Calculated properties

Calculations on SrSm2S2F4 (space group C2/m) with a learned potential, on a structure that the potential relaxed and DFT didn't yield a volume by a learned potential, on a structure that it relaxed and DFT didn't of 17.05 Å³ per atom, a formation energy by a learned potential, on a structure that it relaxed and DFT didn't of -3.543 eV per atom and an energy above rivals by a learned potential, on a structure that it relaxed and DFT didn't of 97 meV per atom.
Calculations on Ti5Ta2C2N6 (space group P-1) with r²SCAN yield a formation energy of -1.5 eV per atom.
Calculations on SmNi4Ge (space group Cmmm) with r²SCAN yield a formation energy of -0.5 eV per atom.
Calculations on Li2CaSiSe4 (space group I-42m) with r²SCAN yield a volume of 23 Å³ per atom.
With r2SCAN+rVV10, we obtain for an YCo2B2(103) slab (space group I4/mmm) (no spin) a work function of 4.0 eV.
Calculations on ZrPSe (space group P4/nmm) with r2SCAN+rVV10 yield a shear modulus of 36 GPa and a Young's modulus of 89 GPa.
With r²SCAN, we obtain for V4RuRh2Pt (space group Pm) a net magnetic moment of 0.0 μB per atom.
With RPBE, we obtain for an ordered W0.8Mo0.2C(010) slab (space group C2) an adsorption energy of N by RPBE of -0.98 eV.
Calculations on interstitial H in Li11Ta3O12F2 (space group P1) with the study of a defect in HSE06 (on r2SCAN+rVV10's structures) yield a defect's acceptor level by HSE06, above the valence-band top of 4.56 eV, a defect's deepest level by HSE06, from the nearer band edge of 1.18 eV and an interstitial hydrogen's donor level below the conduction-band bottom, by HSE06 of 1.18 eV.
Calculations on a ScZrNi2Pb2(001) slab (space group P-4m2) with RPBE yield an adsorption energy of O by RPBE of -1.18 eV.
With r2SCAN+rVV10, we obtain for LiTh4Sb2Te3 (space group R-3m) a net magnetic moment of 0.0 μB per atom.
With our DFT code (r2SCAN), we obtain for nitrogen-doped Cu2O with a dopant concentration of 10^18 cm⁻³, grown at 700 °C with anion share 1 and a hydrogen partial pressure of 10^0 bar (remark: hydrogen from H2 or its compound with the anion, whichever gives it the lower chemical potential) a log10 of the holes per cm³ of 19.39, a log10 of the compensating charge per cm³ of 14.71 and a supersaturation of 0.403 eV.
With RPBE against the same mixture, we obtain for Zr3Sn2C2 (space group P-3m1) (compare: mixture) an energy in RPBE above the mixture of its competing phases of 43 meV per atom.
With r²SCAN, we obtain for fluorite EuF2 (remark: the magnetic order is undecided) a largest atomic moment of 6.78 μB, a magnetisation of 1.67 T and a lead of parallel spins over the best other order of 1 meV per magnetic atom.
Calculations on Mg2Ag (space group I4/mmm) with r²SCAN yield a net magnetic moment of 0.0 μB per atom.
With VASP (PBE), we obtain for Al3InP4 with a thickness of 0.6 µm and a doping concentration of 1 × 10¹⁵ cm⁻³ (remark: an upper limit) a log10 of the tunnelling current at breakdown of -20 A/cm².
With HSE, we obtain for TlSe-type TlInTe2 a calculated band gap of 1.0 eV. Experimentally, it has a band gap of 0.86 eV (indirect).
With r2SCAN+rVV10, we obtain for Pd2B (space group Pnnm) a density of 9.87 g/cm³, an energy above competing phases of -21 meV/atom, a cohesive energy of 5.34 eV/atom and a states at Fermi level of 0.25 per eV per atom. Experiment gives it a density of 9.93 g/cm³ (orthorhombic, theoretical density from lattice).
Calculations on CrOF (space group P21/m) with r2SCAN+U+rVV10 yield a formation energy of -2.5 eV per atom.
With r²SCAN, we obtain for a Li2HfO3(110) slab (space group C2/c) a surface energy of 1.0 J/m².
With r²SCAN, we obtain for Ni3Te2 (space group P2_1/m) a net magnetic moment of 0.0 μB per atom.
Calculations on mercury in Al6Ga27In3N36 with VASP (PBE+U) yield a barrier to hole capture of 0.326 eV and a radiative electron capture coefficient of 0.263 10⁻¹³ cm³/s.
Calculations on Ba2CuO2Br (space group R-3m) with r2SCAN+rVV10 yield a formation energy of -2.3 eV per atom.
Calculations on Ni4Si8H (space group Amm2) (no spin) with r²SCAN yield a density of 4.69 g/cm³, a cohesive energy of 4.66 eV/atom and a states at Fermi level of 0.311 per eV per atom.